With r²SCAN, we obtain for Gd2HfO5 (C2/c, No. 15) a total magnetic moment per atom of 0.00 μB per atom.

Calculations on Br4SnV (P2/m, No. 10) with r2SCAN+U+rVV10 yield a total magnetic moment per atom of 0.50 μB per atom.

Calculations on ZnFe2Cl8 (C2/m) with r2SCAN+U+rVV10 yield a total magnetic moment per atom of 0.00 μB per atom.

Calculations on Co2RbSe3 (Cmcm, No. 63) with r²SCAN yield a total magnetic moment per atom of 0.00 μB per atom.

Calculations on AgCrO4Pd (Imma, No. 74) with r2SCAN+U yield a total magnetic moment per atom of 0.00 μB per atom.

Calculations on Cr5MnSi2 (P-4m2, No. 115) with r²SCAN yield a total magnetic moment per atom of 0.07 μB per atom.

Calculations on CrF6Li2Mg (P1, No. 1) with r2SCAN+U yield a total magnetic moment per atom of 0.40 μB per atom.

With r2SCAN+rVV10, we obtain for Cs4MnAs2S8 (P-1) a total magnetic moment per atom of 0.00 μB per atom.

Calculations on La2S6ScTi (P21/c, No. 14) with r²SCAN yield a total magnetic moment per atom of 0.00 μB per atom.

Calculations on Cr2Se6Tl2V (C2/m, No. 12) with r²SCAN yield a total magnetic moment per atom of 0.65 μB per atom.

With r²SCAN, we obtain for Ga3MgSc4 (R-3m, No. 166) a total magnetic moment per atom of 0.00 μB per atom.

Calculations on LaPuRb2Te4 (P2/m, No. 10) with r2SCAN+rVV10 yield a total magnetic moment per atom of 0.62 μB per atom.

With r²SCAN, we obtain for Co5Hf6Mn (Cmmm, No. 65) a total magnetic moment per atom of 0.35 μB per atom.

Calculations on CaN6Pu2Sr3 (C2/m, No. 12) with r²SCAN yield a total magnetic moment per atom of 0.50 μB per atom.

Calculations on Y3Zr2N4 (P-3m1) with r2SCAN+rVV10 yield a total magnetic moment per atom of 0.00 μB per atom.

With r2SCAN+U, we obtain for O8P2PuSr (C2/m, No. 12) a total magnetic moment per atom of 0.33 μB per atom.

Calculations on O12VW4 (Fmmm, No. 69) with r2SCAN+U yield a total magnetic moment per atom of 0.00 μB per atom.

With r²SCAN, we obtain for Ni4PtRh (P4/mmm, No. 123) a total magnetic moment per atom of 0.75 μB per atom.

Calculations on La3SrZn4 (P4/mmm, No. 123) with r²SCAN yield a total magnetic moment per atom of 0.04 μB per atom.

Calculations on MnO6TeTi (P-31c, No. 163) with r2SCAN+U yield a total magnetic moment per atom of 0.00 μB per atom.

With r²SCAN, we obtain for CuLa2O6Ti (P21/c, No. 14) a total magnetic moment per atom of 0.00 μB per atom.

With r²SCAN, we obtain for HfMn4Zn (F-43m) a total magnetic moment per atom of 0.00 μB per atom.

Calculations on Co2IrSc5 (I4/mcm, No. 140) with r²SCAN yield a total magnetic moment per atom of 0.00 μB per atom.

Calculations on Am2BaFr2O7 (I4/mmm, No. 139) with r²SCAN yield a total magnetic moment per atom of 0.00 μB per atom.